Task: estimate the r2SCAN+rVV10 result for SnNb2O7 [Cmmm, No. 65].
Answer: mean atomic volume 13.1 Å3/atom

Q: What does PET-MAD, harmonic, on a structure that the potential relaxed and DFT didn't give for Bi2ZrO5 [P2_1/c, No. 14]?
A: The lowest zone-center optical phonon frequency (MLIP, imaginary shown as negative) is -17 cm⁻¹, the highest zone-centre mode wavenumber from an ML force field neglecting LO/TO splitting is 762 cm⁻¹, the MLIP-predicted frequency of the softest cell-doubling mode (negative for an unstable mode) is -27 cm⁻¹, the largest imaginary phonon frequency from a machine-learning potential (given as negative, 0 if none) is -27 cm⁻¹ and the phonon ω_max (MLIP) is 785 cm⁻¹.

Q: What does r2SCAN+rVV10 give for Pb2TiO4 [P4/nmm, No. 129]?
A: The enthalpy of formation is -1.98 eV/atom.

Task: estimate the HSE result for Bi2O3 (bismuth(III) oxide) [R-3m, No. 166].
Answer: computed direct band gap 2.39 eV
As measured, Bi2O3 (β, tetragonal, P-421c) has a band gap of 2.58 eV.

Task: estimate the r2SCAN+rVV10 result for SbB2O3(CO3) [P6_3/mmc, No. 194].
Answer: max. atomic moment 0.21 Bohr magnetons, volume magnetization μ_0M 0.00 T and min(E_non-FM) − E_FM -17 meV per magnetic atom

Task: estimate the r2SCAN+U+rVV10 result for Ni2MnO6 [P-31m].
Answer: bulk modulus K 80 GPa

Task: estimate the r²SCAN result for L12 ZrIr3 [Pm-3m, No. 221].
Answer: bulk modulus K 290 GPa

Task: estimate the r²SCAN result for Ni2Co2SeS7 [Pm, No. 6].
Answer: bulk modulus K 102 GPa

Task: estimate the r²SCAN result for a (201)-oriented surface of Ti4MnInGaAl [Pmmm, No. 47].
Answer: work function 4.36 eV

Task: estimate the r2SCAN+U result for LiCoBr2F [C2/m, No. 12].
Answer: computed band gap 2.65 eV

Task: estimate the an optimally tuned hybrid with spin-orbit coupling result for perovskite YGaO3 [Pnma, No. 62].
Answer: computed band gap 6.55 eV

Task: estimate the r²SCAN result for Ca3RuO5 [P2_1, No. 4].
Answer: density 4.26 g/cc, E_compound − E_competing phases 51 meV/atom and cohesive energy (E_coh) 5.50 eV/atom

Task: estimate the r²SCAN result for Co4Si3 [Im-3m] (remark: the magnetic order is undecided).
Answer: net spin moment 0.00 Bohr magnetons per atom

Task: estimate the r2SCAN+U result for Li4Mn2(CO3)3(O2)3 [R3c, No. 161].
Answer: mean atomic volume 11.2 Å3/atom

Q: What does HSE give for LiScGeS4 [Pnma, No. 62]?
A: The computed direct band gap is 2.47 eV.

Q: What does r²SCAN give for MgMn2Ga [I4/mmm, No. 139]?
A: The density is 5.38 g/cc, the cohesive energy (E_coh) is 2.83 eV/atom and the DOS at the Fermi level is 0.426 per eV per atom.

Q: What does r²SCAN give for a (102)-oriented surface of Ag(HF)(NO3) [P2_12_12_1, No. 19]?
A: The surface energy σ is 0.21 J/m2.

Task: estimate the r²SCAN result for TiP-type HfAs [P6_3/mmc, No. 194].
Answer: net spin moment 0.00 Bohr magnetons per atom

Q: What does r²SCAN give for Ho8Ir24B5 [R-3m, No. 166] (remark: 4f levels left out)?
A: The computed band gap is 0.00 eV.

Q: What does r2SCAN+rVV10 give for Fe2Ni2PdAs4 [Pmn2_1, No. 31]?
A: The enthalpy of formation is -0.22 eV/atom.

Q: What does r2SCAN+rVV10 give for YCu5S4 [P2/m, No. 10]?
A: The density is 5.34 g/cc, the E_compound − E_competing phases is 32 meV/atom and the cohesive energy (E_coh) is 4.48 eV/atom.

Task: estimate the r2SCAN+DMFT at 600 K with U = 5 eV and a fixed double counting result for K4Ti5(CN2)10 [C2/m, No. 12] (u: 5.0, double counting: fixed, bands: r2scan, kelvin: 600).
Answer: spectral weight on magnetic ions normalised to the total at the poorer edge of the DMFT energy gap, assigned 0 if there is no gap or a broad band sets it 0.00 %

Q: What does r2SCAN+U give for CaFe6O10 [P-1, No. 2]?
A: The mean atomic volume is 11.8 Å3/atom.

Q: What does r2SCAN+U give for GeMoO4 [I41md]?
A: The energy of the lowest non-altermagnetic order relative to the lowest altermagnetic order is -61.0 meV per magnetic atom.